- amorphous indium gallium zinc oxide with an atomic ratio of In:Ga:Zn = 1:3:2, Zn atom (bonded to 5 O; to 4 O without the defect; 2.67 Å from the defect) at interstitial H (charge -1; as a hydroxyl; nearest metals Ga at 2.4 Å, Zn at 2.7 Å, Ga at 2.9 Å, In at 3.1 Å and In at 3.2 Å): LAK on r²SCAN geometries (remark: such values missed their lab check; a learned potential made the glass; metals trap two of the electrons, and in HSE06 such forms are almost never as stable as charge +1; includes a lasting rearrangement of the glass) ⁶⁷Zn quadrupolar coupling constant C_Q 20.0 MHz
- amorphous indium gallium zinc oxide with an atomic ratio of In:Ga:Zn = 5:1:6, Zn atom (bonded to 4 O; 3.85 Å from the defect) at an O vacancy (charge 0; the missing O was bonded to 2 In and 2 Zn; nearest metals In at 1.6 Å, Zn at 1.8 Å, Zn at 2.1 Å, In at 2.3 Å and Ga at 3.7 Å): HSE06 on r²SCAN geometries (remark: such values missed their lab check; a learned potential made the glass; the sign means little, as η is near 1) ⁶⁷Zn quadrupolar coupling constant C_Q -20.4 MHz